{"compound": "m-ZrO₂(1̄11) fluorinated to 18.0 F per nm²", "system": "reaction Zr(C2H5)3* + F* + Zn(C2H5)2(g) → Zr(C2H5)4* + ZnF(C2H5)(g) at a top Zr atom (originally bonded to 6 F; already out on the surface, 6.4 Å from its lattice site), reconstructed surface, 1.33 nm² cell", "method": "ωB97M-V//r2SCAN+rVV10", "remark": "not checked against measurements; includes a rearrangement of the surface; the surface has many rebuilt forms, and lower ones may exist; the surface is metastable, as it has a lower form", "energy of reaction for ligand uptake [eV]": 1.94}
{"compound": "6-fold site of α-AlF₃(011̄2)", "system": "reaction Al* + PMe3(g) → Al(PMe3)* at a top Al atom (originally bonded to 6 F), in-plane supercell area: 1.92 nm2", "method": "HSE06-D3(BJ)//r2SCAN+rVV10", "remark": "not checked against measurements; a state may be metastable", "energy of reaction for ligand uptake [eV]": -1.81}
{"compound": "hexacoordinate site on the (011̄2) face of GaF₃", "system": "reaction Ga(acac)* + F* + Hacac(g) → Ga(acac)2* + HF(g) at a top Ga atom (originally bonded to 6 F), in-plane supercell area: 2.01 nm2", "method": "HSE06-D3(BJ)//r2SCAN+rVV10", "remark": "not checked against measurements; a state may be metastable", "energy of reaction for ligand uptake [eV]": -0.24}
{"compound": "amorphous ZrF₄", "system": "reaction Zr* + F* + Zn(C2H5)2(g) → Zr(C2H5)* + ZnF(C2H5)(g) at a top Zr atom (originally bonded to 6 F), in-plane supercell area: 1.39 nm2", "method": "RPBE//r2SCAN+rVV10", "remark": "not checked against measurements; one site of one small amorphous model", "energy of reaction for ligand uptake [eV]": 1.10}
{"compound": "β-ZrF₄(100) with one additional formula unit of ZrF₄", "system": "reaction ZrBr* + F* + HBr(g) → ZrBr2* + HF(g) at the added Zr atom (originally bonded to 6 F), in-plane supercell area: 1.54 nm2", "method": "ωB97M-V//r2SCAN+rVV10", "remark": "not checked against measurements", "energy of reaction for ligand uptake [eV]": 0.23}